DFT results

formula, space group, case, functional, volume [Å³/atom]
Hf2TiSiO8, Cmm2, -1% biaxial strain in the (100) plane, PET-OMat-S (machine-learned potential), 10.8
Ti₄NiP, P4/mcc, ε_biax = -1.5% in the (100) plane, DFT (PBEsol), 14.1
MnFe₂Ni₉, P4/mmm, -, DFT (PBEsol), 10.7
Cs₂NiO₂, I4/mmm, ε_biax = -2.4% in the (001) plane, DFT (PBEsol), 24.6
TiTaSiGe, Pmm2, -, PET-OMAD-S (machine-learned potential), 15.6
In₂PSb, R3m, at 3 GPa, DFT (PBEsol), 28.1
Y₆ScInN₈, R3̄m, -, PET-OMAD-S (machine-learned potential), 13.7
CsH₂SbO₄, P2₁, -, PBE+D3(BJ), 18.0